formula, symmetry, theory, result
CaAu4Sb, F-43m, r2SCAN, Drude plasma energy ħΩ_p 3.62 eV; square root of the mean-square Fermi velocity 5.27 ×10⁵ m/s; resistivity–mean free path product (ρλ) 20.2 ×10⁻¹⁶ Ω m²
Ta2CSb2, R-3m, r2SCAN+rVV10, Drude plasma energy ħΩ_p 5.20 eV; square root of the mean-square Fermi velocity 7.03 ×10⁵ m/s; resistivity–mean free path product (ρλ) 14.2 ×10⁻¹⁶ Ω m²; minimum plasma frequency 1.06 eV; highest plasma frequency ωp in any direction 6.32 eV; ρ0λ along the best axis 9.71 ×10⁻¹⁶ Ω m²
ZrAl3-type Pd3Tl, I4/mmm, r2SCAN, Drude plasma energy ħΩ_p 2.65 eV; square root of the mean-square Fermi velocity 5.10 ×10⁵ m/s; resistivity–mean free path product (ρλ) 39.2 ×10⁻¹⁶ Ω m²; minimum plasma frequency 2.56 eV; highest plasma frequency ωp in any direction 2.69 eV; ρ0λ along the best axis 37.4 ×10⁻¹⁶ Ω m²
Hf2TaC3, Pnma, r2SCAN, Drude plasma energy ħΩ_p 5.05 eV; square root of the mean-square Fermi velocity 7.56 ×10⁵ m/s; resistivity–mean free path product (ρλ) 15.0 ×10⁻¹⁶ Ω m²; minimum plasma frequency 4.84 eV; highest plasma frequency ωp in any direction 5.36 eV; ρ0λ along the best axis 13.3 ×10⁻¹⁶ Ω m²
CaSc2Au4Al, R-3m, r2SCAN, Drude plasma energy ħΩ_p 3.41 eV; square root of the mean-square Fermi velocity 4.77 ×10⁵ m/s; resistivity–mean free path product (ρλ) 22.2 ×10⁻¹⁶ Ω m²; minimum plasma frequency 3.31 eV; highest plasma frequency ωp in any direction 3.60 eV; ρ0λ along the best axis 21.2 ×10⁻¹⁶ Ω m²
Pd3Bi4, C2/m, r2SCAN, Drude plasma energy ħΩ_p 4.86 eV; square root of the mean-square Fermi velocity 7.38 ×10⁵ m/s; resistivity–mean free path product (ρλ) 16.2 ×10⁻¹⁶ Ω m²; minimum plasma frequency 4.14 eV; highest plasma frequency ωp in any direction 5.20 eV; ρ0λ along the best axis 14.5 ×10⁻¹⁶ Ω m²
ScCu8Ga3, P3m1, r2SCAN, Drude plasma energy ħΩ_p 3.89 eV; square root of the mean-square Fermi velocity 5.85 ×10⁵ m/s; resistivity–mean free path product (ρλ) 20.7 ×10⁻¹⁶ Ω m²; minimum plasma frequency 3.71 eV; highest plasma frequency ωp in any direction 4.22 eV; ρ0λ along the best axis 18.2 ×10⁻¹⁶ Ω m²
Zr2Co3Pt3, Pmmm, r2SCAN, Drude plasma energy ħΩ_p 3.62 eV; square root of the mean-square Fermi velocity 5.11 ×10⁵ m/s; resistivity–mean free path product (ρλ) 21.7 ×10⁻¹⁶ Ω m²; minimum plasma frequency 2.83 eV; highest plasma frequency ωp in any direction 4.15 eV; ρ0λ along the best axis 16.0 ×10⁻¹⁶ Ω m²
Rb4Hg2O, C2/m, r2SCAN, Drude plasma energy ħΩ_p 1.91 eV; square root of the mean-square Fermi velocity 4.33 ×10⁵ m/s; resistivity–mean free path product (ρλ) 62.4 ×10⁻¹⁶ Ω m²; minimum plasma frequency 0.90 eV; highest plasma frequency ωp in any direction 2.89 eV; ρ0λ along the best axis 28.4 ×10⁻¹⁶ Ω m²
Sc2MgCoC, P4/mmm, r2SCAN, Drude plasma energy ħΩ_p 2.47 eV; square root of the mean-square Fermi velocity 3.19 ×10⁵ m/s; resistivity–mean free path product (ρλ) 28.0 ×10⁻¹⁶ Ω m²; minimum plasma frequency 1.54 eV; highest plasma frequency ωp in any direction 2.82 eV; ρ0λ along the best axis 21.8 ×10⁻¹⁶ Ω m²
Ac3Cu2CmO8, P4mm, r2SCAN+U, Drude plasma energy ħΩ_p 0.85 eV; square root of the mean-square Fermi velocity 1.37 ×10⁵ m/s; resistivity–mean free path product (ρλ) 134 ×10⁻¹⁶ Ω m²; minimum plasma frequency 0.02 eV; highest plasma frequency ωp in any direction 1.04 eV; ρ0λ along the best axis 89.5 ×10⁻¹⁶ Ω m²
Ti2CuGe2, C2/m, r2SCAN, Drude plasma energy ħΩ_p 2.83 eV; square root of the mean-square Fermi velocity 2.91 ×10⁵ m/s; resistivity–mean free path product (ρλ) 18.9 ×10⁻¹⁶ Ω m²; minimum plasma frequency 2.50 eV; highest plasma frequency ωp in any direction 3.20 eV; ρ0λ along the best axis 15.8 ×10⁻¹⁶ Ω m²